Calculated properties

the gas-phase abstraction Co(tmeda)Cl2 + SiH3 → Co(tmeda)Cl + SiH3Cl, tmeda: tetramethylethylenediamine; PW6B95-D3(BJ)//ωB97X-D3(BJ) (remark: the same calculation in ωB97M-V missed its lab check on activation energies; the saddle lies below the separated products); activation enthalpy at 298 K (from separated reactants, triplet path) -73.4 kJ/mol
the gas-phase dissociative ionization e⁻ + AsMe2 → AsMe + CH3⁺ + 2 e⁻; CCSD(T)//ωB97X-D3(BJ) (remark: not checked against measurements); thermochemical threshold energy at 0 K 12.29 eV
SiF* → F* + Si* on Si-terminated tetragonal WSi₂(112); harmonic transition-state theory on rev-vdW-DF2 (remark: this method missed its lab check on barriers; the surface itself rearranges); log10 of the forward rate constant in s⁻¹ (200 °C) 5.9; log10 of the forward rate constant in s⁻¹ (300 °C) 7.1; log10 of the forward rate constant in s⁻¹ (400 °C) 8.0; log10 of the backward rate constant in s⁻¹ (300 °C, per site at unit coverages) 1.3
the reaction Ti(CH3CH(CH3)O)3(CH3C(CH3)O)* → Ti(CH3CH(CH3)O)3* + CH3C(CH3)O* on Si-terminated C49-TiSi2(021) (axes a < c < b); r2SCAN+rVV10//rev-vdW-DF2 (remark: the same calculation in rev-vdW-DF2 missed its lab check; the barrier may be too low, as DFT didn't follow the whole path); activation barrier from the adsorbed reactant 1.47 eV
a-InGaZnO (In:Ga:Zn = 1:2:1), In atom (neighbours O at 2.07, 2.08, 2.36, 2.39 and 2.39 Å; nearest metal Ga at 3.05 Å; 2.01 Å from the defect) at an O vacancy (charge +1; the missing O was bonded to 1 In and 2 Ga; nearest metals Ga at 1.7 Å, In at 2.0 Å, Ga at 2.4 Å, Zn at 2.7 Å and Ga at 3.6 Å); DFT (r2SCAN) (remark: not checked against measurements; a learned potential made the glass; this method's Ga and In couplings were 30 to 70% too small in two measured radicals; the isotropic part lacks core polarization; this form is never the stable one in HSE06); isotropic ¹¹⁵In hyperfine coupling 1204 MHz; principal ¹¹⁵In hyperfine value (smallest in size) 1154 MHz; principal ¹¹⁵In hyperfine value (middle in size) 1159 MHz; principal ¹¹⁵In hyperfine value (largest in size) 1299 MHz
(2×1) phase of H-covered Si(001), band of the wag of BH2 bonded to two Si (mixed with the antisymmetric Si-B stretch of BH2 bonded to two Si; bend of SiH bonded to B and two Si; one mode per cell) at the reacting site after the step BH3(g) + H* → BH2* + H2(g) (at a surface Si atom), supercell cross-section 2.4 nm²; r2SCAN+rVV10 (remark: the product may have lower forms); share of the named motion in the band 53 %
perovskite SrTiO3 with 4 Ba for Sr in 8 formula units, one quasi-random cell, stress-free, space group Cc, pseudocubic axes a ≤ b ≤ c; DFT-LDA (remark: the same calculation in PBEsol on the r2SCAN+rVV10 structure missed its lab check); optical permittivity along a 6.40; optical permittivity along b 6.40; optical permittivity along c 6.32
gas-phase dissociative electron attachment e⁻ + Ni(MeCp)(allyl) → Ni(MeCp) + allyl⁻; PBE0-D3(BJ)//ωB97X-D3(BJ) (remark: not checked against measurements); thermochemical threshold energy at 0 K 2.57 eV
c-[CCH₂CH₂CHCCHCH₂CH]* + O* → c-[CCCH₂CH₂CCHCH₂CH]* + OH* on Ir(111); rev-vdW-DF2; C-H distance in the transition state (breaking bond) 1.33 Å; H-O distance in the transition state (forming bond) 1.38 Å; magnitude of the transition state's imaginary frequency (rigid slab) 1381 cm-1; net Bader charge on the adsorbate in the transition state -1.06 e; zero-point correction to the forward barrier -0.12 eV
(101̄0)-oriented 180° domain wall in CuI with the wurtzite structure, IDB* zigzag inversion domain boundary, +3% biaxial strain perpendicular to the c axis; r2SCAN+rVV10 (remark: not checked against measurements); wall energy 34.6 mJ/m²; barrier for the whole wall to move one step 106.6 mJ/m²; change in polarization across the wall 49.4 μC/cm²
a-InGaZnO₄ (low density, 5.24 g/cc), O atom (bonded to 2 Ga and 1 Zn at 1.81 to 1.96 Å), quenched structure 6, no defects; DFT (r2SCAN) (remark: such values missed their lab check; a learned potential made the glass); quadrupole coupling C_Q of ¹⁷O 5.49 MHz; field-gradient asymmetry η 0.34
B2 IrLu (space group Pm3̄m, #221), crystal structure from r2SCAN; DFT (r2SCAN); product ρλ of resistivity and mean free path (constant mean free path) 19.7 ×10⁻¹⁶ Ω m²
gas-phase dissociation SiPh → Si + Ph; r2SCAN-D4//ωB97X-D3(BJ) (remark: not checked against measurements); bond dissociation energy at 0 K 3.38 eV
single gas-phase pair of neutral Kr and La atoms, lowest state found, classical two-body scattering using the repulsive portion of V(R), COM collision energy; scalar-relativistic PBE0 (remark: not checked against measurements); momentum-transfer cross section (at 100 eV) 5.83 Å²; momentum-transfer cross section (at 300 eV) 3.51 Å²; momentum-transfer cross section (at 1000 eV) 1.86 Å²; momentum-transfer cross section (at 3000 eV) 0.981 Å²
Hf,C-codoped wurtzite Al₀.₇₅Sc₀.₂₅N with 2.08% of the cation sites occupied by Hf and 2.08% of the anion sites by C, fully relaxed, single Al₃₅Sc₁₂HfCN₄₇ SQS, single domain; DFT-LDA (remark: not checked against measurements); elastic constant C11 323 GPa; elastic constant C12 157 GPa; elastic constant C13 137 GPa; elastic constant C33 215 GPa; elastic constant C44 103 GPa
dried amorphous SiO₂ with strained, exposed Si sites, 1.4 free OH/nm² and adsorbed Si₂H₆, coverage 0.69 × 10¹⁴ cm⁻², molecular state; RPBE-D3//r2SCAN+rVV10 (remark: the same calculation in r2SCAN+rVV10 missed its lab check; one small patch, and a learned potential made the glass; the surface is metastable, as it has a lower form; at best metastable, as a reacted form is lower in r2SCAN+rVV10); adsorption energy (negative if bound) -0.47 eV